Q: What does DFT-PBEsol give for an indium-for-aluminum substitution (6-fold site) in mullite-type Al$_{4}$Bi$_{2}$O$_{9}$ (1 of 8 replaced)?
A: The substitution energy is 4.44 eV.

Q: What does DFT-PBEsol give for C_P in BaGaP2O8 in C2/m (1 out of 8)?
A: The substitution energy is 6.10 eV.

Q: What does PET-OMat-S (machine-learned potential) give for a cerium-for-barium substitution in perovskite SnBaO$_{3}$ (1 of 8 replaced)?
A: The substitution energy is -0.59 eV.

Q: What does DFT-PBEsol give for a neutral copper-site vacancy (next to 4 Cu, 4 Ga and 4 Pd) in orthorhombic Ga$_{2}$Cu$_{3}$Pd$_{3}$ in Pmmm (pure-element reservoirs, 32-atom supercell)?
A: The formation energy is 0.80 eV.

Task: estimate the r2SCAN+D3(BJ)-ATM result for a neutral sulfur-site vacancy (site 3 of 7) in rhombohedral Zn$_{3}$HgCd$_{3}$S$_{7}$ in R3m (pure-element reservoirs, 42-atom supercell) (remark: doubtful: it includes the strain energy of another functional's geometry).
Answer: formation energy 2.15 eV

Q: What does DFT-r2SCAN give for Fe substituting for Ru in BaNiRuGe2 in I-4m2 (1 in 5)?
A: The density of states within about 0.4 eV of the Fermi level is 0.384 states/eV per atom.

Task: estimate the MACE-MPA-0 (machine-learned potential) result for BaLaPd2Ga2 in P-3m1.
Answer: volume 25.5 Å³ per atom

Task: estimate the DFT-r2SCAN result for a bromine-for-carbon substitution in 3C-SiC (12.5% Br-doped).
Answer: lattice constant a 4.493 Å, mean distance from the doped site to its 4 nearest neighbours 2.384 Å and change in volume per atom 9.726 %

Q: What does DFT-HSE06 give for monoclinic Mn$_{3}$K$_{2}$S$_{4}$ in P2/c (remark: not the ground state)?
A: The calculated widest gap near the Fermi level is 2.410 eV, the calculated gap between filled and empty levels is 2.410 eV and the largest spin moment on one atom is 4.468 μB.

Task: estimate the DFT-HSE06 result for a (010)-oriented orthorhombic WYO$_{4}$ surface in Cmmm (slab thickness = 3.4 Å) (remark: doubtful: it includes the strain energy of another functional's geometry).
Answer: surface energy 1.04 J/m²

Q: What does DFT-HSE06 give for rhombohedral Ga$_{6}$La$_{3}$Si$_{5}$Ge in R3?
A: The calculated band gap is 0.00 eV.

Task: estimate the DFT-r2SCAN result for a tellurium-for-sulfur substitution (next to 1 Cu and 3 Ti) in rhombohedral CrTi$_{3}$Cu$_{2}$S$_{8}$ in R$\bar{3}$m (1 of 16 replaced) (remark: not the ground state).
Answer: density of states within about 0.4 eV of the Fermi level 0.390 states/eV per atom and largest spin moment on one atom 2.885 μB

Task: estimate the DFT-r2SCAN result for a tungsten-for-zirconium substitution in t-ZrO$_{2}$ (1 of 8 replaced).
Answer: lattice constant a 3.596 Å, lattice constant c 5.162 Å, mean distance from the doped site to its 4 nearest neighbours 2.008 Å and change in volume per atom -1.613 %

Task: estimate the r2SCAN+rVV10 result for cubic Pt$_{7}$Ge in Fm$\bar{3}$m.
Answer: density of states within about 0.4 eV of the Fermi level 0.905 states/eV per atom

Task: estimate the DFT-PBEsol result for a (10-11) film of MgSnP (about 8 Å thick (on the ordered crystal's own axes), with Si for the outermost Sn).
Answer: work function 4.65 eV

Task: estimate the DFT-PBEsol result for a neutral Al vacancy (site 3 of 4) in BaCa3Al8 in R3m (48-atom cell, from the pure elements).
Answer: formation energy 1.33 eV